DFT results

r²SCAN run on CaZnGa [No. 12] finished: per-atom electron population of the occupied Zn(3d) states = 10, occupied Zn 3d band centre relative to E_F = -7.33 eV, per-atom electron population of the occupied Ga(4s) states = 1.5, occupied Ga 4s band centre relative to E_F = -6.24 eV, per-atom electron population of the occupied Ga(4p) states = 3.2, occupied Ga 4p band centre relative to E_F = -2.16 eV
r²SCAN+rVV10 run on Rb₂BeAsH [No. 11] finished: per-atom electron population of the occupied Rb(4p) states = 6.0, centroid of the occupied Rb 4p PDOS (E_VBM = 0) = -11.69 eV, per-atom electron population of the occupied As(4s) states = 1.5, centroid of the occupied As 4s PDOS (E_VBM = 0) = -9.15 eV, per-atom electron population of the occupied As(4p) states = 4.2, centroid of the occupied As 4p PDOS (E_VBM = 0) = -0.84 eV